## +1.5%-strained H–Si–CH2–Si(O)–OCH3 dimer
Quantum ESPRESSO (PBE, equivalent core) results
ΔBE(O 1s): 0.28 eV
Si 2p binding energy shift of the left atom: 0.53 eV

## NH-bridged silicon dimer terminated by H3C (left) and OCH3 (right) at a strain of −1%
VASP (PBE, half hole) results
ΔBE(O 1s): 0.23 eV
Si 2p binding energy shift of the left atom: 0.90 eV

## Si–O–Si(O) dimer capped with bromine on the left and fluorine on the right
r2SCAN ΔSCF with a full core hole results
ΔBE(O 1s): -0.53 eV
Si 2p binding energy shift of the left atom: 1.63 eV

## H3CO–Si–Si(O)–Cl dimers
VASP (PBE, half hole) results
ΔBE(O 1s): -0.67 eV